{"compound": "Hf2S", "space_group": "P63/mmc", "system": "+1.2% uniaxial strain along [11-20]", "method": "HSE06 hybrid DFT", "remark": "doubtful", "N(E) within ~0.2 eV of E_F [states/eV per atom]": 0.319}
{"compound": "PdAl", "space_group": "P213", "system": "+0.75% shear strain between [110] and [001]", "method": "r2SCAN meta-GGA", "wavenumber of the lowest-lying optical phonon at the Brillouin zone centre (negative if imaginary) [cm-1]": 131.5}
{"compound": "Zr2VMo", "space_group": "R-3m", "method": "PBEsol+DMFT", "largest persistent d-electron local moment in the paramagnet [Bohr magnetons]": 2.323, "highest instantaneous on-site magnetic moment of the d electrons [Bohr magnetons]": 2.782}
{"compound": "Ge1 Ir2 Pb1", "space_group": "P-6m2, hexagonal", "method": "HISS", "calculated electronic band gap [eV]": 0.00}